When CuCrO2 (R-3m) (start: r²SCAN) is calculated with DFT (r2SCAN), the band gap of the r2SCAN starting point for G0W0 is 1.94 eV.
We ran DFT (r2SCAN) on PdNiO₃ (R3̄, #148) (start: r²SCAN) and found that its band gap of the r2SCAN starting point for G0W0 is 1.40 eV.
We ran DFT (r2SCAN) on TiFe₂MnO₆ (R3, #146) (start: r²SCAN) and found that its band gap of the r2SCAN starting point for G0W0 is 0.77 eV.
We ran DFT (r2SCAN) on CoCa₃N₃ (P6₃/m, #176) (start: r²SCAN) and found that its band gap of the r2SCAN starting point for G0W0 is 0.91 eV.
When MoAlO₄ (Cmmm, #65) (start: r²SCAN) is calculated with DFT (r2SCAN), the band gap of the r2SCAN starting point for G0W0 is 0.56 eV.
We ran DFT (r2SCAN) on CuFeS2 (I-42d) (start: r²SCAN) and found that its band gap of the r2SCAN starting point for G0W0 is 0.51 eV.
When wolframite-type VFeO₄ (P2/c, #13) (start: r²SCAN) is calculated with DFT (r2SCAN), the band gap of the r2SCAN starting point for G0W0 is 1.33 eV.